Simulation summary

According to B2GP-PLYP-D3(BJ)//ωB97X-D3(BJ), the gas-phase dissociation butyrolactone → C4H5O2 (SMILES O=C1[CH]CCO1) + H (parent molecule: γ-butyrolactone) (remark: not checked against measurements) has a 0 K bond dissociation energy of 3.95 eV.

According to PBE0-D3(BJ)//ωB97X-D3(BJ), the gas-phase dissociation AlMe2(StBu) → AlMe(StBu) + CH3 (remark: not checked against measurements) has a 0 K bond dissociation energy of 3.31 eV.

At the r²SCAN-D4//ωB97X-D3(BJ) level, the gas-phase dissociation MoCpMe(CO)3 → MoCpMe(CO)2 + CO (remark: not checked against measurements) shows a 0 K bond dissociation energy of 1.81 eV.

At the r²SCAN-D4//ωB97X-D3(BJ) level, the gas-phase dissociation dmap → (CH3)2NCH2CHCH3 + O (parent molecule: 1-dimethylamino-2-propoxyl radical) (remark: not checked against measurements) shows a 0 K bond dissociation energy of 4.22 eV.

According to ωB97M-V//ωB97X-D3(BJ), the gas-phase dissociation Ru(acac)(cod) → Ru(acac) + cod (acac: acetylacetonato, cod: 1,5-cyclooctadiene) (remark: not checked against measurements; a ground state's spin is unsure) has a 0 K bond dissociation energy of 3.69 eV.

According to CCSD(T)//ωB97X-D3(BJ), the splitting of AlF(g) into atomic aluminum and atomic fluorine (remark: not checked against measurements) has a 0 K bond dissociation energy of 6.96 eV.

According to r²SCAN-D4//ωB97X-D3(BJ), the gas-phase dissociation GeF4(NMe3) → GeF4 + NMe3 (remark: not checked against measurements) has a 0 K bond dissociation energy of 1.04 eV.

At the ωB97M-V//ωB97X-D3(BJ) level, the gas-phase dissociation InMe(NHMe) → In(NHMe) + CH3 (remark: not checked against measurements) shows a 0 K bond dissociation energy of 0.85 eV.

At the ωB97M-V//ωB97X-D3(BJ) level, the gas-phase dissociation SiH2(OiPr) → SiH(OiPr) + H (remark: not checked against measurements) shows a 0 K bond dissociation energy of 2.16 eV.

According to PBE0-D3(BJ)//ωB97X-D3(BJ), the gas-phase dissociation SnMe3(CH2tBu) → SnMe2(CH2tBu) + CH3 (remark: not checked against measurements) has a 0 K bond dissociation energy of 2.86 eV.

According to B2GP-PLYP-D3(BJ)//ωB97X-D3(BJ), the gas-phase dissociation Mo(EtCp)2H → Mo(EtCp)H + EtCp (remark: not checked against measurements; a ground state's spin is unsure) has a 0 K bond dissociation energy of 5.29 eV.

At the PBE0-D3(BJ)//ωB97X-D3(BJ) level, the gas-phase dissociation 1-C4F8 → CF2CFCF2 + CF3 (parent molecule: octafluoro-1-butene) (remark: not checked against measurements) shows a 0 K bond dissociation energy of 3.37 eV.

According to r²SCAN-D4//ωB97X-D3(BJ), the gas-phase dissociation Nb(NtBu)Br3 → NbBr3 + NtBu (remark: not checked against measurements; the double hybrid and the other functionals disagree) has a 0 K bond dissociation energy of 5.58 eV.

According to PBE0-D3(BJ)//ωB97X-D3(BJ), the CH3CHN + CH3 dissociation channel of the isolated NiPr molecule (parent molecule: isopropylnitrene) (remark: not checked against measurements) has a 0 K bond dissociation energy of 0.94 eV.

According to B2GP-PLYP-D3(BJ)//ωB97X-D3(BJ), the Ir(PF3) + CO dissociation channel of the isolated Ir(CO)(PF3) molecule (remark: not checked against measurements) has a 0 K bond dissociation energy of 2.06 eV.

At the B2GP-PLYP-D3(BJ)//ωB97X-D3(BJ) level, the splitting of RhCl(g) into atomic rhodium and atomic chlorine (remark: not checked against measurements; a ground state's spin is unsure; an atom's spin-orbit lowering may be too small) shows a 0 K bond dissociation energy of 3.47 eV.

At the B2GP-PLYP-D3(BJ)//ωB97X-D3(BJ) level, the gas-phase dissociation InMe2Ph → InMe2 + Ph (remark: not checked against measurements) shows a 0 K bond dissociation energy of 3.25 eV.

At the PBE0-D3(BJ)//ωB97X-D3(BJ) level, the gas-phase dissociation AlCl2(hfac) → AlCl(hfac) + Cl (hfac: hexafluoroacetylacetonato) (remark: not checked against measurements) shows a 0 K bond dissociation energy of 4.45 eV.

According to r²SCAN-D4//ωB97X-D3(BJ), the CH2Br + CH3 dissociation channel of the isolated C2H5Br molecule (parent molecule: bromoethane) (remark: not checked against measurements) has a 0 K bond dissociation energy of 3.46 eV.

At the ωB97M-V//ωB97X-D3(BJ) level, the gas-phase bond fission of RhOBr yielding RhO + Br (remark: not checked against measurements) shows a 0 K bond dissociation energy of 2.64 eV.

According to ωB97M-V//ωB97X-D3(BJ), the gas-phase dissociation MoO2Cl(NMe2) → MoO2Cl + NMe2 (remark: not checked against measurements) has a 0 K bond dissociation energy of 3.54 eV.

According to B2GP-PLYP-D3(BJ)//ωB97X-D3(BJ), the gas-phase dissociation MoSF4 → MoSF3 + F (remark: not checked against measurements) has a 0 K bond dissociation energy of 4.59 eV.

According to PBE0-D3(BJ)//ωB97X-D3(BJ), the gas-phase dissociation GaMe2(Me-amd) → GaMe2 + Me-amd (Me-amd: N,N'-dimethylacetamidinato) (remark: not checked against measurements) has a 0 K bond dissociation energy of 4.04 eV.

According to B2GP-PLYP-D3(BJ)//ωB97X-D3(BJ), the gas-phase dissociation SiEt4 → SiEt3 + C2H5 (remark: not checked against measurements) has a 0 K bond dissociation energy of 3.68 eV.

According to CCSD(T)//ωB97X-D3(BJ), the gas-phase dissociation TeCl(NEtMe) → Te(NEtMe) + Cl (remark: not checked against measurements) has a 0 K bond dissociation energy of 2.73 eV.

At the PBE0-D3(BJ)//ωB97X-D3(BJ) level, the gas-phase dissociation IrCp(CO)(NH3) → Ir(CO)(NH3) + Cp (remark: not checked against measurements) shows a 0 K bond dissociation energy of 2.94 eV.

At the r²SCAN-D4//ωB97X-D3(BJ) level, the gas-phase dissociation PCl2(OSiMe3) → PCl2 + OSiMe3 (remark: not checked against measurements) shows a 0 K bond dissociation energy of 4.15 eV.

At the ωB97M-V//ωB97X-D3(BJ) level, the gas-phase dissociation i-C3F7OCH3 → CH3OC(CF3)2 + F (parent molecule: heptafluoroisopropyl methyl ether) (remark: not checked against measurements) shows a 0 K bond dissociation energy of 4.73 eV.

According to ωB97M-V//ωB97X-D3(BJ), the gas-phase dissociation CH2FCl → CHFCl + H (remark: not checked against measurements) has a 0 K bond dissociation energy of 4.18 eV.

According to PBE0-D3(BJ)//ωB97X-D3(BJ), the gas-phase dissociation c-C3F6 → C3F5 (SMILES F[C]1C(F)(F)C1(F)F) + F (parent molecule: hexafluorocyclopropane) (remark: not checked against measurements) has a 0 K bond dissociation energy of 4.84 eV.

According to r²SCAN-D4//ωB97X-D3(BJ), the gas-phase dissociation Hacac → CH3CCHC(O)CH3 + OH (parent molecule: acetylacetone (enol)) (remark: not checked against measurements) has a 0 K bond dissociation energy of 5.02 eV.

According to ωB97M-V//ωB97X-D3(BJ), the gas-phase dissociation AsH2(iPr) → AsH(iPr) + H (remark: not checked against measurements) has a 0 K bond dissociation energy of 3.07 eV.